DFT results

According to GGA-PBEsol, Tl₃BrF₂ [Cmcm] has a formation energy per atom of -1.34 eV atom⁻¹.